At the rev-vdW-DF2 level, the (001) surface of Mg4ZnIn5 [P-1] (13.5 Å film) (remark: doubtful) shows a density of states within about 0.2 eV of the Fermi level of 0.419 states/eV per atom.

At the r²SCAN+rVV10 level, the (100) surface of NiHfAs2 [P4/nmm] (7.6 Å film) shows a work function of 4.68 eV.

At the GGA-PBEsol level, Fe_Si in wurtzite-derived ZnSiN2 (with 25% iron) shows a net spin moment of the cell of 4 μB and a largest spin moment on one atom of 2.912 μB.

At the HSE level, MnAgIn2Se3S [Cm] shows a magnetic moment of 0.57 μB per atom.

At the r²SCAN level, Mg2C [P-3m1] shows a density of 2.288 g/cm³, a mean distance to the nearest neighbour of 2.390 Å, a lattice constant a of 2.782 Å, a lattice constant c of 13.13 Å and a mean distance from C to its 3 nearest neighbours of 1.606 Å. In the lab, Mg2C (cubic, Fm-3m) shows a density of 2.503 g/cm³.

At the GGA-PBEsol level, vanadium at the zirconium position in ZrTiZnGa [I-4m2] (1 in every 8 substituted) shows a substitution energy of 0.77 eV.

At the GGA-PBEsol level, neutral V_Fe (site 2 of 3) in Hf6Fe5Ni [Immm] (24-atom supercell) shows a density of states within about 0.4 eV of the Fermi level of 0.662 states/eV per atom.

At the DD-r²SCANH level, ordered Cs0.25K0.75NaSe0.5Te0.5 [I4mm] shows a calculated band gap of 3.80 eV.

According to GGA-PBEsol, ScCoTiSi2 [C2/m] has a calculated band gap of 0.00 eV.

According to r²SCAN, neutral Cu_Al in BaCu2Al3 [P6/mmm] (36-atom supercell) has a mean outward shift of the defect site's first shell of neighbours of -0.025 Å and a largest shift of a host atom of 0.046 Å.

At the GGA-PBEsol level, a thin (110)-oriented layer of Ba3Zn2Ge4 (~8 Å thick, indexed on the ordered crystal's axes, outermost Zn replaced by Mg) shows a mean distance to the nearest neighbour of 2.758 Å, a height between the outermost atoms of 7.191 Å and a distance from a replaced site to the nearest atom of the rest of the film of 2.568 Å.

According to r²SCAN, Hf6VCN6 [I4/mmm] has a lattice constant a of 3.161 Å and a lattice constant c of 31.80 Å.

According to HSE, the (010) surface of TaW3Mo4 [Immm] (11.2 Å thick) has a density of states within about 0.2 eV of the Fermi level of 0.498 states/eV per atom.

At the GGA-PBEsol level, a thin (100)-oriented layer of YCu2Si2 (approx. thickness 8 Å, Ag instead of the outermost Cu) shows a mean distance to the nearest neighbour of 2.467 Å, a height between the outermost atoms of 6.211 Å and a distance from a replaced site to the nearest atom of the rest of the film of 2.407 Å.

According to HSE, the (11-20) surface of InBP2 [R3m] (9.1 Å film) has a calculated band gap of 1.14 eV.

At the GGA-PBEsol level, a neutral Fe-on-Co antisite (14-fold site) in FeCo5Ge3 [P63/mcm] (36-atom cell) shows a density of states within about 0.4 eV of the Fermi level of 1.030 states/eV per atom, a spin polarisation near the Fermi level of -29.31 %, a net spin moment of the cell of 19.22 μB and a largest spin moment on one atom of 2.462 μB.

According to r²SCAN, ordered Mg0.5Zn0.5FePd6 [I4/mmm] (remark: doubtful: it includes the strain energy of another functional's geometry) has an energy of mixing from MgFePd6 and ZnFePd6 in the P4/mmm structure of 0.979 meV/atom.

At the HSE12 level, neutral V_Pd in HfPtPd2 [Cmcm] (32-atom supercell) shows a density of states within about 0.4 eV of the Fermi level of 0.216 states/eV per atom.

According to MS-B86bl, the (001) surface of CaMgGe [Pnma] (16.6 Å thick) has an ionization energy of 2.41 eV.

At the r²SCAN level, Sr2Ca3Zn2 [C2/m] shows a lattice constant a of 13.19 Å, a lattice constant b of 4.386 Å, a lattice constant c of 9.760 Å, a density of 2.759 g/cm³, a mean distance to the nearest neighbour of 3.212 Å and a β of the conventional cell of 114.7 °.

At the r²SCAN+rVV10 level, NbW3 [P42/mmc] shows a density of states within about 0.4 eV of the Fermi level of 0.613 states/eV per atom.

According to r²SCAN+rVV10+SOC, HfZr2Ru3 [P-3m1] (remark: doubtful: it includes the strain energy of another functional's geometry) has a formation energy of -0.78 eV per atom.

At the DSH level, Mg_In (5-fold site) in Cd3In2O6 [R3m] (1 in every 6 substituted) (remark: doubtful) shows a net spin moment of the cell of 0.000 μB and a largest spin moment on one atom of 0.233 μB.

At the MACE-MPA-0 (machine-learned potential) level, Y2Fe3Al [P63/mmc] shows a formation energy of -0.18 eV per atom.